{"formula": "rhombohedral BiFeO3", "sg": "R3c", "case": "Co substituting for Fe, 1 in 6", "xc": "DFT-PBE", "total magnetization of the cell [Bohr magnetons]": 1, "highest spin moment of any atom [Bohr magnetons]": 3.696}
{"formula": "wurtzite zinc sulfide", "case": "neutral Zn vacancy (V_Zn), calculated in a cell of 36 atoms", "xc": "DFT-PBE", "remark": "doubtful: the moment doesn't fit the electron count, so bands are partly filled on this k-mesh", "total magnetization of the cell [Bohr magnetons]": 1.248, "highest spin moment of any atom [Bohr magnetons]": 0.153}